First-principles data

Within DFT-r2SCAN, the F_Al–O_i pair (with F off-center) in cubic Al (space group Fm-3m) (periodic simulation cell of 108 sites) (remark: not checked against measurements; may include binding to the vacancy beside F; the interaction reaches far, so further shells and periodic images may matter) is found to have a binding energy of the lowest-energy configuration found (positive = attractive) of 0.353 eV. Within r2SCAN+rVV10, single Mo atom on freestanding 1T-SnS2 monolayer with two S vacancies at nearest sites on opposite faces (remark: this method missed its lab check; a lower state that displaces an atom of the sheet isn't counted) is found to have a −ΔE_ads at the most stable site, relative to the free atom of 5.07 eV, an energy relative to bulk Mo at its deepest site of 0.92 eV and an energy of the lowest-energy site referenced to the adatom on the pristine sheet of -1.32 eV.